First-principles data

crystal, space group, case, functional, remark, Seebeck coefficient S at T = 900 K and doping concentration 1e+18 cm⁻³ [μV K⁻¹], Seebeck coefficient S at T = 900 K and doping concentration 1e+19 cm⁻³ [μV K⁻¹], Seebeck coefficient S at T = 900 K and doping concentration 1e+20 cm⁻³ [μV K⁻¹], Seebeck coefficient S at T = 900 K and doping concentration 1e+21 cm⁻³ [μV K⁻¹]
SmMgTl, No. 189, holes, r2SCAN + spin-orbit coupling, "The undoped crystal's own electrons and holes change the coefficient by 10 μV/K or more up to 10²⁰ per cm³ at 300 K, up to 10²⁰ at 600 K and up to 10²¹ at 900 K, and the second set's often at heavier doping and lower temperature too. Those values, of which some even have their sign reversed, hang on the overlap, and on giving electrons and holes the same relaxation time. r2SCAN can close a real gap. In the DFT code and without spin-orbit coupling, HSE06 gives these bands no gap", -22, -20, -9, 61
BaTe3O8, No. 15, electrons, HSE06 + spin-orbit coupling, -, -705, -507, -311, -126